Computed values

PdCu4 (C2/m) / r2SCAN+D3(BJ)-ATM / density of states within about 0.4 eV of the Fermi level: 0.304 states/eV per atom
alpha-NiMoO4, N incorporated on the O sublattice (NO) (site 3 of 5), x_N = 6.25% / r2SCAN meta-GGA / net spin moment of the cell: 7 μB / largest spin moment on one atom: 1.648 μB
Sr4CaO5 (I4/m), (110) surface, 16.9 Å thick layer / DFT (PBEsol) / surface energy: 0.93 J/m²
GaSb (R-3m), (11-20) surface, 8.7 Å film / HSE12s (remark: doubtful: it includes the strain energy of another functional's geometry) / surface energy: 0.58 J/m²
Rb5Cl4I (C2/m), (100) surface, 13.6 Å thick layer / LAK (remark: doubtful: it includes the strain energy of another functional's geometry) / surface energy: 0.28 J/m²
TiCoPdGa (I-4m2), Pb substituting for Ga, 1 in 8 / BEEF-vdW (remark: doubtful: it includes the strain energy of another functional's geometry) / substitution energy: 2.03 eV
MgCd2Zn3S6 (P31m) / HSE06 hybrid DFT / formation energy: -0.95 eV per atom
Ta3W3Mo (R3m), (11-20) surface, 9.0 Å thick layer / EAM (force field) / surface energy: 2.29 J/m²
HfAuAl (P31m), neutral He interstitial (He_i), supercell of 27 atoms / r2SCAN+SOC / density of states within about 0.4 eV of the Fermi level: 0.361 states/eV per atom
Mg4Pt5Cu (P4/mmm) / DFT (PBEsol) / density of states within about 0.2 eV of the Fermi level: 0.269 states/eV per atom / shear modulus (Hill average): 60.01 GPa / Young's modulus (Hill average): 158.8 GPa / elastic constant C11: 244.8 GPa / elastic constant C12: 74.25 GPa / elastic constant C13: 136.3 GPa
CaAu2In (Fm-3m) / DFT (PBEsol) / density of states within about 0.4 eV of the Fermi level: 0.365 states/eV per atom
D019 WCo3 (P63/mmc), Pb substituting for W, 1 in 6 / PBEsol+DMFT / largest lasting moment of a d shell in the paramagnet: 0.265 μB / largest instantaneous moment of a d shell: 1.472 μB
Pt3Cu (R-3m), (11-20) surface, 4.1 Å thick layer / MEAM (force field) / surface energy: 1.94 J/m²
ScNiSi3 (Cmmm) / DFT (PBEsol) / density of states within about 0.4 eV of the Fermi level: 0.250 states/eV per atom
MnFe2CoNi2 (P4/mmm) / DFT (PBEsol) (remark: without LO-TO splitting) / highest zone-center phonon frequency: 297 cm⁻¹
In3Ga2As3Sb2 (I-4m2), neutral In vacancy (next to 4 As), 30-atom cell, from the pure elements / HSE06 hybrid DFT (remark: doubtful: it includes the strain energy of another functional's geometry) / formation energy: 4.00 eV
CaGa3Al (I4mm), neutral antisite Ga on the Al sublattice (GaAl), supercell of 25 atoms / DFT (PBEsol) / density of states within about 0.4 eV of the Fermi level: 0.243 states/eV per atom
Ag2Co2TeO6 (C2/m) / r2SCAN+rVV10 / calculated band gap: 0.36 eV
TiSi4C5 (Imm2), neutral Ti vacancy, 50-atom cell / HSE06 hybrid DFT / calculated widest gap near the Fermi level: 1.599 eV / calculated gap between filled and empty levels: 1.599 eV / net spin moment of the cell: 2 μB
MgLaPd2Ge2, thin (10-10)-oriented layer, thickness ≈ 8 Å, indices referred to the ordered cell, Ag substituted for the outermost Pd / TM (remark: doubtful) / density of states within about 0.2 eV of the Fermi level: 0.638 states/eV per atom
ScMo2AlIn3 (Fmm2) / HSE06 hybrid DFT / density of states within about 0.4 eV of the Fermi level: 0.407 states/eV per atom / shear modulus (Hill average): 66.26 GPa / Young's modulus (Hill average): 169.5 GPa / highest zone-centre vibration of the computed cell: 319.2 cm⁻¹ / energy of mixing from ScMo2Al4 and ScMo2In4 in the I4/mmm structure: 19.56 meV/atom / Poisson's ratio (Hill average): 0.279
Ta3Ti3WCo5 (Imm2) / MACE-MPA-0 (machine-learned potential) / bulk modulus: 196 GPa
Ti3IrRh2 (P4/mmm), Mg incorporated on the Ti sublattice (MgTi) (next to 4 Ir, 4 Rh and 4 Ti), sublattice concentration 1/12 / r2SCAN meta-GGA / density of states within about 0.4 eV of the Fermi level: 0.878 states/eV per atom
RhCu5 (P4/mmm), (110) surface, 7.3 Å thick layer / vdW-DF3-opt1 / work function: 5.03 eV
Mg6InBi5 (P-1), (010) surface, 19.6 Å thick layer / vdW-DF-cx / work function: 3.79 eV
BaAgSbSe3 (P21/m), Mg incorporated on the Sb sublattice (MgSb), sublattice concentration 1/4 / HSE06 hybrid DFT (remark: doubtful: it includes the strain energy of another functional's geometry) / substitution energy: -1.78 eV
InSiS3 (C2/m) / PET-OMat-S+D3(BJ) (machine-learned potential) (remark: without LO-TO splitting) / highest zone-center phonon frequency: 578 cm⁻¹
mu-Ta6Co7 / r2SCAN meta-GGA / lattice constant a: 4.825 Å / lattice constant c: 25.94 Å / density: 14.27 g/cm³ / mean distance to the nearest neighbour: 2.500 Å / shortest distance between two atoms: 2.383 Å
Cs2NaVF6 (R-3m), neutral vacancy on the F sublattice (v_F) (site 1 of 2), supercell of 40 atoms / HSE06 hybrid DFT / calculated gap between filled and empty levels: 0.055 eV / net spin moment of the cell: 9 μB / largest spin moment on one atom: 2.153 μB
BaZnCr2O8 (R-3), neutral Zn-on-Cr antisite, 36-atom cell / r2SCAN+rVV10 / net spin moment of the cell: 2 μB / largest spin moment on one atom: 0.865 μB
IrAlF6 (R-3), (10-10) surface, 4.3 Å film / DFT (PBEsol) / electron affinity: 6.45 eV
SmZn2Al2 (I4/mmm) / r2SCAN meta-GGA (remark: not the ground state) / density of states within about 0.2 eV of the Fermi level: 0.892 states/eV per atom / spin polarisation near the Fermi level: 65.01 % / largest spin moment on one atom: 5.312 μB